F2 O1 Pb2 [P42/nmc, no. 137] / r2SCAN shifted to the HSE06 gap / ordinary index n_o at 589 nm (E ⊥ c): 2.06 / c-axis refractive index at 589 nm: 2.08